DFT results

Formula	Symmetry	System	Theory	Remark	Result
Ga$_{3}$NPSb	No. 156	P = 6 GPa	HSE06 hybrid DFT	-	computed band gap 0.00 eV
MgLaAgIn	No. 216	-	PET-OMAD-S (machine-learned potential)	-	heat of formation -0.34 eV/atom
MgZnO$_{2}$	No. 129	P = 4 GPa	SevenNet-0 (machine-learned potential)	-	V/N 9.7 A^3/atom
YNi$_{3}$ZnAl	No. 10	-	BLYP	-	V/N 15.2 A^3/atom
Ti$_{2}$Sn$_{3}$S$_{7}$Se$_{3}$	No. 156	+0.75% uniaxial strain parallel to [11$\bar{2}$0]	PET-OMAD-S+D3(BJ) (machine-learned potential)	doubtful	elastic strain energy 0.438 meV per atom; uniaxial stress σ (positive in tension) 0.890 GPa
SrAg	No. 221	in the unit cell of SrMg	DFT (PBEsol)	-	electron-phonon resistivity at 300 K 44.4 μΩ-cm
InAlGa2Sb4	I-4	-	PET-OMAD-S+D3(BJ) (machine-learned potential)	-	longitudinal sound speed in the polycrystalline material 3.926 km/s; transverse sound velocity v$_{t}$ of the polycrystalline aggregate 2.132 km/s; θ$_{D}$^el 230.4 K
Sn$_{2}$SSe	No. 12	-	r2SCAN meta-GGA	-	V/N 25.9 A^3/atom
TiPdAl	No. 194	-	DFT (PBEsol)	-	ρλ along the c-axis 5.020 10⁻¹⁶ Ω m²
BaPbMgO2Br2	Cm	-	r²SCAN+rVV10	-	CBM effective mass 0.73 m₀
MgZn3S3Se	Amm2	-3% biaxial strain in the (001) plane, other dimensions held	HSE06 hybrid DFT	-	computed band gap 3.31 eV
CaF2-type platinum dialuminide	-	-1.2% uniaxial strain parallel to [111]	MEAM (force field)	-	elastic strain energy 1.917 meV per atom; uniaxial stress σ (positive in tension) -2.960 GPa
Mg$_{4}$SSe$_{3}$	No. 160	-	r2SCAN meta-GGA	-	density ρ 2.998 g/cm³; average nearest-neighbor distance 2.525 Å; a 4.153 Å; unit-cell parameter c 40.74 Å; ⟨d⟩ from the Mg site to its 4 NNs 2.545 Å
TiPt$_{8}$	No. 139	-	HSE06 hybrid DFT	-	heat of formation -0.54 eV/atom
RbAg$_{2}$YCl$_{6}$	No. 148	-	DFT-LDA	-	V/N 28.6 A^3/atom
cubic monocalcium silicate perovskite	-	(110)-plane biaxial strain: +3%	B1WC	-	computed band gap 4.92 eV